Crystal; Symmetry; Case; Theory; Remark; Result
MgO; Fm-3m; substitutional Mn on the Mg site, q = 0, S = 5/2, near-Oh symmetry; DFT-HSE06; -; "total magnesium spin population 0.03 electrons; total manganese spin population 4.59 electrons; total oxygen spin population 0.39 electrons"
β-Si3N4; P63/m; complex formed by substitutional Mg on the Si site and substitutional P on the Si site, spin-1 center in the +1 charge state, symmetry close to C1; DFT-HSE06; -; "total magnesium spin population 0.00 electrons; total nitrogen spin population 2.00 electrons; total phosphorus spin population 0.00 electrons; total silicon spin population 0.00 electrons"
rutile TiO2; P42/mnm; Mg on Ti's site next to Mg on Ti's site, charge -1, spin 1/2, about C1 symmetry; DD-PBE0 on HSE06 geometries; this charge is never the stable one; "total magnesium spin population 0.01 electrons; total oxygen spin population 1.01 electrons; total titanium spin population -0.02 electrons"